Zr9Al4O3 (space group P63/mmc)
functional: r²SCAN
minimum Zr–O interatomic distance: 2.24 Å
NN Al–Al separation: 2.70 Å

tetrataenite (NiFe)
functional: r²SCAN
minimum Fe–Ni interatomic distance: 2.51 Å

W3Nb (space group Fm-3m, No. 225)
functional: r²SCAN
minimum Nb–W interatomic distance: 2.77 Å
NN W–W separation: 2.77 Å

Cs2Ce(AsO4)2 (space group I41/amd)
functional: r²SCAN
minimum As–O interatomic distance: 1.69 Å
minimum Ce–O interatomic distance: 2.32 Å
minimum Cs–O interatomic distance: 2.98 Å

Ga2Rh2SrB (space group P4/mmm, No. 123)
functional: r²SCAN
minimum Rh–B interatomic distance: 2.08 Å
minimum Rh–Ga interatomic distance: 2.60 Å
minimum Sr–B interatomic distance: 2.91 Å

Rh2MgLa2 (space group P4/mbm, No. 127)
functional: r²SCAN
minimum La–Rh interatomic distance: 2.86 Å
minimum Mg–Rh interatomic distance: 2.97 Å

UP2S6 (space group P42/m)
functional: r²SCAN+rVV10
minimum P–S interatomic distance: 2.01 Å
minimum U–S interatomic distance: 2.75 Å

RhPr2LiO6 (space group P2_1/c, No. 14)
functional: r²SCAN
minimum Rh–O interatomic distance: 1.93 Å
minimum Li–O interatomic distance: 2.03 Å
minimum Pr–O interatomic distance: 2.39 Å

Co2NiIr2 (space group P-1)
functional: r²SCAN
NN Ni–Ni separation: 2.45 Å
minimum Co–Ni interatomic distance: 2.49 Å
minimum Co–Ir interatomic distance: 2.53 Å

Sn3Ca9N2 (space group P-3m1, No. 164)
functional: r²SCAN
minimum Ca–N interatomic distance: 2.32 Å
minimum Ca–Sn interatomic distance: 3.46 Å

Zn3LaSr2 (space group Cmmm, No. 65)
functional: r²SCAN
minimum La–Zn interatomic distance: 3.19 Å
minimum Sr–Zn interatomic distance: 3.27 Å

ZnTeO4 (space group Pnc2, No. 30)
functional: r²SCAN
minimum Te–O interatomic distance: 1.86 Å
minimum Zn–O interatomic distance: 2.04 Å

La4Te7 (space group P-42m)
functional: r²SCAN+rVV10
NN Te–Te separation: 3.17 Å
minimum La–Te interatomic distance: 3.28 Å

C14H12O3 (space group P-1)
functional: r²SCAN+rVV10
minimum H–O interatomic distance: 1.01 Å
minimum C–H interatomic distance: 1.08 Å
minimum C–O interatomic distance: 1.23 Å
NN C–C separation: 1.38 Å

Cs3CuZn2F9 (space group C2/m)
functional: r²SCAN+U
minimum Cu–F interatomic distance: 1.86 Å
minimum Zn–F interatomic distance: 1.98 Å
minimum Cs–F interatomic distance: 2.94 Å

NpUBa2S6 (space group P2_1/c, No. 14)
functional: r²SCAN+rVV10
minimum U–S interatomic distance: 2.61 Å
minimum Np–S interatomic distance: 2.73 Å
minimum Ba–S interatomic distance: 3.14 Å

InK3F7 (space group Cm, No. 8)
functional: r²SCAN
NN F–F separation: 1.92 Å
minimum In–F interatomic distance: 2.05 Å
minimum K–F interatomic distance: 2.59 Å

SnAg2CeBr8 (space group P2/m, No. 10)
functional: r²SCAN+rVV10
minimum Ag–Br interatomic distance: 2.76 Å
minimum Sn–Br interatomic distance: 2.78 Å
minimum Ce–Br interatomic distance: 2.84 Å

LaNiP (space group P-6m2)
functional: r²SCAN
minimum Ni–P interatomic distance: 2.32 Å
minimum La–Ni interatomic distance: 3.10 Å

Ca3SbP (space group P2_1/c, No. 14)
functional: r²SCAN+rVV10
minimum Ca–P interatomic distance: 2.79 Å
minimum Ca–Sb interatomic distance: 3.15 Å

PdCoV6 (space group Pm-3, No. 200)
functional: r²SCAN
NN V–V separation: 2.29 Å
minimum V–Co interatomic distance: 2.62 Å
minimum V–Pd interatomic distance: 2.64 Å

Sc2YSe (space group Cmcm, No. 63)
functional: r²SCAN
minimum Sc–Se interatomic distance: 2.80 Å
minimum Y–Se interatomic distance: 2.99 Å

PdLaSbO6 (space group P-31c, No. 163)
functional: r²SCAN
minimum Sb–O interatomic distance: 1.99 Å
minimum Pd–O interatomic distance: 2.00 Å
minimum La–O interatomic distance: 2.44 Å

RuZnLa2O6 (space group P2_1/m, No. 11)
functional: r²SCAN
minimum Ru–O interatomic distance: 1.94 Å
minimum Zn–O interatomic distance: 2.02 Å
minimum La–O interatomic distance: 2.33 Å

Zn4MgCa (space group F-43m, No. 216)
functional: r²SCAN
NN Zn–Zn separation: 2.66 Å
minimum Ca–Zn interatomic distance: 3.13 Å
minimum Mg–Zn interatomic distance: 3.13 Å

CaLaIr2Zn (space group Imm2)
functional: r²SCAN
minimum Ir–Zn interatomic distance: 2.62 Å
minimum La–Ir interatomic distance: 3.01 Å
minimum Ca–Ir interatomic distance: 3.02 Å

ScK3Cl6 (space group R-3, No. 148)
functional: r²SCAN+rVV10
minimum Sc–Cl interatomic distance: 2.50 Å
minimum K–Cl interatomic distance: 3.07 Å

KLiHg2Br6 (space group R-3)
functional: r²SCAN+rVV10
minimum Hg–Br interatomic distance: 2.56 Å
minimum Li–Br interatomic distance: 2.70 Å
minimum K–Br interatomic distance: 3.16 Å

Fe5CaP3 (space group Cmcm, No. 63)
functional: r²SCAN
minimum Fe–P interatomic distance: 2.24 Å
NN Fe–Fe separation: 2.38 Å
minimum Ca–P interatomic distance: 2.95 Å

Mg3Ge2 (space group P4_32_12, No. 96)
functional: r²SCAN
NN Ge–Ge separation: 2.60 Å
minimum Mg–Ge interatomic distance: 2.74 Å

Ni4As3SeS4 (space group R3, No. 146)
functional: r²SCAN
minimum Se–S interatomic distance: 2.25 Å
minimum As–S interatomic distance: 2.29 Å
minimum Ni–S interatomic distance: 2.34 Å

Fr2AgSbI6 (space group Fm-3m)
functional: r²SCAN+rVV10
minimum Ag–I interatomic distance: 2.96 Å
minimum Sb–I interatomic distance: 3.00 Å
minimum Fr–I interatomic distance: 4.22 Å